Computed values

The reaction O-H* + O-Al(OiPr)2* → (O)2Al(OiPr)* + iPrOH (later ligand exchange; following O-H* + Al(OiPr)3 → O-Al(OiPr)2* + iPrOH; the grafted Al is bonded to one O and one OH of the surface) on a-SiO2 at a surface coverage of 4.1 OH/nm² (1.45 nm² cell) was studied in HSE06-D3(BJ)//r²SCAN+rVV10 (remark: r2SCAN+rVV10 missed its lab check on barriers; one patch of a glass that a learned potential made), where its activation energy equals 0.11 eV, its reverse energy barrier from the product state before desorption equals 0.30 eV and its overall energy barrier including desorption (largest rise from any state to a subsequent one) equals 1.91 eV. Within harmonic transition-state theory on r²SCAN+rVV10//rev-vdW-DF2, the N(CH3)2 detachment step on Al–Co-terminated CoAl(110) (AlCp(N(CH3)2)2* → AlCp(N(CH3)2)* + N(CH3)2*) (remark: the same calculation in rev-vdW-DF2 missed its lab check on barriers; an adsorbate's ring lies on the surface, and has nearly left its metal; the slab's lower magnetic state isn't used) is found to have a log10 kb (s⁻¹ per site, unit coverages) at 300 °C of 5.5.